Simulation summary

HSE06-D3(BJ) on r2SCAN+rVV10 geometries run on one H2 molecule on free-standing monolayer h-BN with a triangular 16-atom hole (ten B and six N) whose 12 rim atoms are replaced by O, the relaxed defect's two sides differ, and one is called the upper, in its physisorption well on the upper side finished: theoretical E_gap(Γ) for a sheet supercell of 112 atoms = 6.05 eV